We ran HSE06 on BaRuAs (barium ruthenium arsenide) in P4/nmm and found that its single-crystal elastic constant C33 is 30.90 GPa, its single-crystal elastic constant C44 is 5.09 GPa and its ν_VRH is 0.251.
When Pb2AlNbO6 (lead aluminum niobium oxide) in Fm-3m is calculated with SevenNet-0 (machine-learned potential) (remark: without LO-TO splitting), the highest phonon wavenumber at q = 0 (without LO–TO splitting) is 779 1/cm.
We ran PBEsol on CsI2 (cesium iodide) in C2/m and found that its a is 7.207 angstrom, its lattice parameter b is 7.204 angstrom, its cell parameter along the c axis is 12.54 angstrom, its crystal density is 4.118 g/cc, its avg. NN distance rNN is 3.296 angstrom and its lattice parameter β (conventional cell) is 106.6 deg.
We ran PBEsol on Co3Pt6NiPd2 in P-1 and found that its ν_VRH is 0.312, its longitudinal wave speed cL in a polycrystal is 4.905 km/s, its vt (polycrystal) is 2.562 km/s and its θD^el is 356.7 K.
We ran PBEsol on Sr4BeCdP2As2 in Pm and found that its directional harmonic mean hole mass ⟨1/mh*⟩⁻¹ is 0.162 m₀, its arithmetic mean of the Voigt and Reuss shear moduli is 17.72 GPa, its E_VRH is 45.84 GPa, its ν_VRH is 0.294 and its longitudinal wave speed cL in a polycrystal is 3.799 km/s.
When Al8P7As in R3m is calculated with PBEsol, the static εr is 11.
We ran PBEsol on Sr4As2N in I4/mmm (remark: doubtful: the average over energy may be far from the value at the Fermi level itself, and can even change the other way) and found that its DOS near EF (about ±0.2 eV) is 0.699 states/eV per atom.
When Co3PtMn4 intermetallic in Im-3m is calculated with HSE06 (remark: doubtful), the cell volume per atom is 14 Å³/atom.
We ran PET-OMAD-S (machine-learned potential) on Zr2Ti2PbSb (zirconium titanium lead antimonide) in I4mm and found that its cell volume per atom is 21 Å³/atom.
We ran r2SCAN on K2Mg2PSb in P4mm and found that its cell volume per atom is 28 Å³/atom.
When In4TeSe2S in Cm is calculated with HSE06+D3(BJ), the calculated electronic band gap is 1.1 eV.
We ran r²SCAN+D3(BJ) on PdSe2Br6 in P-1 (at 2 GPa) and found that its distance from Pd to its farthest first-shell neighbor is 2.455 angstrom and its dilatation ΔV/V is -11.21 %.